First-principles data

formula & space group & system & theory & result \\
\hline
Pd₅As₃ & Pmc2₁ & - & r²SCAN+rVV10 & energy of formation -0.34 eV per atom \\
MnTcO₃(112̄0) & R3c & - & r2SCAN & surface energy 1.54 J/m² \\
AgSbTe & P1̄ & - & r²SCAN+rVV10 & bulk modulus 23 GPa \\
Al₄GeO₈ & Cmm2 & - & HSE06 & Young's modulus in HSE06 332 GPa; shear modulus in HSE06 135 GPa; bulk modulus 203 GPa \\
GeSe₃S & P2₁ & - & r²SCAN+rVV10 & density 4.09 g/cm³; energy above competing phases 54 meV/atom; cohesive energy 3.20 eV/atom \\
Ti₈MnCu₇ & P4mm & double counting: fixed, bands: pbesol, kelvin: 600 & PBEsol+DMFT at 600 K with a fixed double counting & magnetic ions' share of the states at the poorer edge of the gap by DMFT, taken as 0 if there is no gap or a wide band sets it 0.00 % \\
SrLa₃SbSe₄ & Pnma & - & r2SCAN & volume 30.8 Å³ per atom \\
CsMn₄AsS₃ & Cmcm & - & HSE06 & theoretical band gap 2.65 eV \\
Ba2Ru2O7 & Ima2 & - & r2SCAN & energy of formation -1.86 eV per atom \\
BiScO₂ & P1̄ & - & r²SCAN+rVV10 & net moment 0.00 μB per atom \\
Ga₂SiO₅ & Pnma & non-spin-polarized & r2SCAN & energy of formation -2.42 eV per atom \\
Li₃O & P2₁/m & - & r2SCAN & volume 11.6 Å³ per atom \\